Calculated properties

| Compound | Space group | System | Method | Onset of strong absorption (10 per μm) [eV] | Reflectance at 589 nm [%] | Refractive index at 589 nm | Extinction coefficient at 589 nm | Refractive index at 193 nm | Extinction coefficient at 193 nm |
|---|---|---|---|---|---|---|---|---|---|
| CsLi3Ta4S12 | Im-3 | - | HSE06 | 0.718 | 42.03 | 3.745 | 1.823 | 1.674 | 0.919 |
| lithium hydroselenide (LiHSe) | #9 | - | HSE06 | 5.140 | 10.84 | 1.982 | 0.000 | 2.957 | 0.637 |
| CuLaSe2 | #194 | - | DD-RSH-CAM | 4.130 | 14.37 | 2.221 | 0.000 | 2.296 | 1.410 |
| Li2SrGeSe4 | I-42m | at 1.5 GPa | GAM | 3.037 | 22.04 | 2.770 | 0.011 | 2.007 | 1.999 |
| Al4Ga2P5As | #156 | - | TASK | 3.777 | 22.61 | 2.813 | 0.000 | 2.437 | 2.723 |
| InCd2NaS4 | #42 | - | PBEsol | 2.728 | 19.81 | 2.574 | 0.259 | 2.107 | 1.521 |
| WNb2HfO10 | #75 | P = 10 GPa | PBE0 | 5.753 | 13.47 | 2.159 | 0.000 | 2.987 | 0.804 |
| TiZrHf4N4O6 | #8 | P = 6 GPa | r2SCAN | 2.983 | 18.81 | 2.532 | 0.000 | 2.426 | 1.027 |